Q: What does r²SCAN+rVV10 give for a B1 LaBi(100)/tetragonal SnO2(110) stack?
A: The shortest distance across is 2.28 Å and the interface dipole is -2.23 eV.

Task: estimate the r²SCAN+rVV10 result for a tetragonal BiOI(001)/rhombohedral NaYS2(10-14) stack.
Answer: work of separation 0.352 J/m², shortest distance across 3.29 Å and interface dipole -0.304 eV

Task: estimate the HSE06 with spin–orbit coupling result for the Ge/Si1−xGex (x = 0.84375) interface, pseudomorphic on Si0.03Ge0.97(001).
Answer: electron barrier from the first layer into the second 0.0295 eV, hole barrier from the first layer into the second 0.111 eV, calculated first layer's gap 0.715 eV and calculated second layer's gap 0.855 eV

Task: estimate the r²SCAN+rVV10 result for a cubic KMgF3(110)/SiO2(100) (P4_12_12) stack.
Answer: shortest distance across 1.63 Å

Task: estimate the r²SCAN+rVV10 result for a hexagonal ZnO(10-10)/orthorhombic TcP3(100) stack.
Answer: work of separation 1.54 J/m², shortest distance across 1.68 Å and interface dipole -0.327 eV

Task: estimate the r²SCAN+rVV10 result for W(110) on TaN-ended Ta2N(10−11) (ε-Fe2N structure).
Answer: work of separation 3.83 J/m², work of adhesion (at most twice the metal's surface energy) 3.83 J/m², contact angle 91.1 degrees and spacing 1.59 Å

Task: estimate the r2SCAN result for ordered ZnTe0.125Se0.875 (space group F-43m, cubic).
Answer: bulk modulus 63 GPa

Q: What does r2SCAN give for HfTi3Fe4Sb4 (space group I-42m)?
A: The shear modulus is 67 GPa and the Young's modulus is 167 GPa.